Simulation summary

Task: estimate the r2SCAN result for hexagonal Y3NiIr2In3 (P-62m).
Answer: states at the Fermi level 0.55 per eV per atom

Task: estimate the r2SCAN result for monoclinic Y2Zr4In3N3 (C2/c).
Answer: states at the Fermi level 0.30 per eV per atom

Task: estimate the r2SCAN result for tetragonal Ba2IrAuC (P4/mmm).
Answer: states at the Fermi level 0.48 per eV per atom

Task: estimate the r2SCAN result for trigonal Ti4Pd3Zn2 (P-3m1).
Answer: states at the Fermi level 0.50 per eV per atom

Task: estimate the r2SCAN result for orthorhombic Ca2Pd4Sb3 (Cmce).
Answer: states at the Fermi level 0.32 per eV per atom

Task: estimate the r2SCAN result for cubic CoMn2Te4 (Fd-3m).
Answer: states at the Fermi level 0.46 per eV per atom

Q: What does r2SCAN give for tetragonal VFe6Ge (P4/mmm)?
A: The states at the Fermi level is 0.78 per eV per atom.

Q: What does r2SCAN give for rhombohedral Sc4RhPd2Ag (R-3m)?
A: The states at the Fermi level is 0.54 per eV per atom.

Q: What does r2SCAN give for tetragonal La2PdGa7 (P4mm)?
A: The states at the Fermi level is 0.27 per eV per atom.

Q: What does r2SCAN+rVV10 give for monoclinic RhSnTe4 (C2/m)?
A: The states at the Fermi level is 0.47 per eV per atom.

Q: What does r2SCAN give for tetragonal diiron arsenide (Fe2As) (P4/nmm)?
A: The states at the Fermi level is 0.43 per eV per atom.

Task: estimate the r2SCAN result for Zr2RuAg (P4/mmm).
Answer: states at the Fermi level 0.85 per eV per atom